DFT results

Compound  Symmetry  Method  Result
Gd$_{3}$NOTe$_{2}$  Pnma  r2SCAN meta-GGA  zz component of the O electric-field-gradient tensor in its principal axis system -0.57 ×10²¹ V/m²; O-site field-gradient asymmetry parameter 0.74; unsigned quadrupole coupling constant (QCC) of O 0.356 MHz; highest O NQR frequency 0.098 MHz; zz component of the N electric-field-gradient tensor in its principal axis system -1.45 ×10²¹ V/m²; N-site field-gradient asymmetry parameter 0.20
AsCdNaO$_{4}$  Pnma  r2SCAN meta-GGA  zz component of the Na electric-field-gradient tensor in its principal axis system 1.08 ×10²¹ V/m²; Na-site field-gradient asymmetry parameter 0.48; unsigned quadrupole coupling constant (QCC) of Na 2.71 MHz; highest Na NQR frequency 1.40 MHz; zz component of the Cd electric-field-gradient tensor in its principal axis system 6.95 ×10²¹ V/m²; Cd-site field-gradient asymmetry parameter 0.10
Sc6PdGe2  P-62m  r2SCAN meta-GGA  zz component of the Pd electric-field-gradient tensor in its principal axis system 12.5 ×10²¹ V/m²; Pd-site field-gradient asymmetry parameter 0.00; unsigned quadrupole coupling constant (QCC) of Pd 199 MHz; highest Pd NQR frequency 59.6 MHz; zz component of the Ge electric-field-gradient tensor in its principal axis system 3.53 ×10²¹ V/m²; Ge-site field-gradient asymmetry parameter 0.00
YInSi  Cmcm  r2SCAN meta-GGA  zz component of the Y electric-field-gradient tensor in its principal axis system 2.07 ×10²¹ V/m²; Y-site field-gradient asymmetry parameter 0.61; zz component of the In electric-field-gradient tensor in its principal axis system 6.70 ×10²¹ V/m²; In-site field-gradient asymmetry parameter 0.90; unsigned quadrupole coupling constant (QCC) of In 125 MHz; highest In NQR frequency 19.4 MHz
FHfN  R-3m  r2SCAN meta-GGA  zz component of the Hf electric-field-gradient tensor in its principal axis system 9.68 ×10²¹ V/m²; Hf-site field-gradient asymmetry parameter 0.00; unsigned quadrupole coupling constant (QCC) of Hf 789 MHz; highest Hf NQR frequency 169 MHz; zz component of the N electric-field-gradient tensor in its principal axis system -0.42 ×10²¹ V/m²; N-site field-gradient asymmetry parameter 0.00
In$_{4}$MnPbS$_{8}$  R3m  r2SCAN meta-GGA  zz component of the Pb electric-field-gradient tensor in its principal axis system 15.9 ×10²¹ V/m²; Pb-site field-gradient asymmetry parameter 0.00; zz component of the Mn electric-field-gradient tensor in its principal axis system -0.33 ×10²¹ V/m²; Mn-site field-gradient asymmetry parameter 0.00; unsigned quadrupole coupling constant (QCC) of Mn 2.61 MHz; highest Mn NQR frequency 0.783 MHz
CoMn$_{5}$  Cmmm  r2SCAN meta-GGA  zz component of the Co electric-field-gradient tensor in its principal axis system 0.53 ×10²¹ V/m²; Co-site field-gradient asymmetry parameter 0.84; unsigned quadrupole coupling constant (QCC) of Co 5.43 MHz; highest Co NQR frequency 1.08 MHz
BF$_{6}$K$_{3}$  Cmc2$_{1}$  r2SCAN meta-GGA  zz component of the B electric-field-gradient tensor in its principal axis system -0.27 ×10²¹ V/m²; B-site field-gradient asymmetry parameter 0.99; unsigned quadrupole coupling constant (QCC) of B 0.261 MHz; highest B NQR frequency 0.151 MHz
KCd2Zn2P3  R-3m  r2SCAN meta-GGA  zz component of the K electric-field-gradient tensor in its principal axis system -1.30 ×10²¹ V/m²; K-site field-gradient asymmetry parameter 0.00; unsigned quadrupole coupling constant (QCC) of K 1.89 MHz; highest K NQR frequency 0.946 MHz; zz component of the Cd electric-field-gradient tensor in its principal axis system 15.9 ×10²¹ V/m²; Cd-site field-gradient asymmetry parameter 0.00
FrP$_{7}$  Pbcm  r2SCAN+rVV10  zz component of the Fr electric-field-gradient tensor in its principal axis system -15.1 ×10²¹ V/m²; Fr-site field-gradient asymmetry parameter 0.58
CuGePZr  P4/nmm  r2SCAN meta-GGA  zz component of the Zr electric-field-gradient tensor in its principal axis system 1.82 ×10²¹ V/m²; Zr-site field-gradient asymmetry parameter 0.00; unsigned quadrupole coupling constant (QCC) of Zr 7.76 MHz; highest Zr NQR frequency 2.33 MHz; zz component of the Cu electric-field-gradient tensor in its principal axis system 1.10 ×10²¹ V/m²; Cu-site field-gradient asymmetry parameter 0.00
Mg3Ni2RhIn3  P-62m  r2SCAN meta-GGA  zz component of the Mg electric-field-gradient tensor in its principal axis system -1.22 ×10²¹ V/m²; Mg-site field-gradient asymmetry parameter 0.36; unsigned quadrupole coupling constant (QCC) of Mg 5.87 MHz; highest Mg NQR frequency 1.72 MHz; zz component of the Ni electric-field-gradient tensor in its principal axis system 1.53 ×10²¹ V/m²; Ni-site field-gradient asymmetry parameter 0.00